Simulation summary

GGA-PBEsol predicts that a neutral Ru vacancy in Nb2RuIr9 (P4/mmm) (48-atom cell) has a density of states within about 0.4 eV of the Fermi level of 0.697 states/eV per atom.